ordered Hf₀.₄Zr₀.₆Si (Cmcm, No. 63) by r2SCAN meta-GGA => atomic volume 17.3 Å³/atom